According to r2SCAN with HSE06 band edges, Sn on Bi's site in Bi2Si2O7 in C2/m (in the growth that favours it most) has an E$_{form}$ (E$_F$ at midgap) of 0.09 eV.

According to r2SCAN with HSE06 band edges, F at the O position ($\mathrm{F_{O}}$) in Ag$_2$VO$_2$(AsO$_4$) in P$\bar{1}$, no. 2 (most favourable growth environment for this defect, position 2i, (x, y, z) = (0.17, 1.0, 0.26)) has an E$_{form}$ (E$_F$ at midgap) of 0.74 eV.

At the r2SCAN with HSE06 band edges level, Mn at the Sc position ($\mathrm{Mn_{Sc}}$) in Y$_2$ScInS$_6$ in R3, no. 146 (Δμ at the growth limit of lowest defect ΔH$_f$) shows an E$_{form}$ (E$_F$ at midgap) of 0.49 eV.

According to r2SCAN with HSE06 band edges, Al at the Ti position ($\mathrm{Al_{Ti}}$) in CaTi$_2$O$_5$ in Pbam, no. 55 (4e (0, 0, 0.24), under optimal growth conditions for forming this defect) (remark: further charges may be stable) has an E$_{form}$ (E$_F$ at midgap) of 0.61 eV.

According to r2SCAN with HSE06 band edges, Nb on Zr's site in NaRhZrO4 in Imma (in the growth that favours it most) has an E$_{form}$ (E$_F$ at midgap) of 0.68 eV.

At the r2SCAN with HSE06 band edges level, N on O's site in baddeleyite-type NbON in P21/c (in equilibrium with the phases into which the crystal would decompose) shows an E$_{form}$ (E$_F$ at midgap) of 1.85 eV.

At the r2SCAN with HSE06 band edges level, Cl at the O position ($\mathrm{Cl_{O}}$) in CaGe$_4$O$_9$ in C2, no. 5 (4c site (0.22, 0.67, 0.4), most favorable growth conditions for this defect) shows an E$_{form}$ (E$_F$ at midgap) of 0.70 eV.

At the r2SCAN with HSE06 band edges level, a vanadium-on-Al antisite defect in aluminium orthovanadate (AlVO$_4$) in C2/m, no. 12 (Δμ at the growth limit of lowest defect ΔH$_f$) shows an E$_{form}$ (E$_F$ at midgap) of -1.02 eV.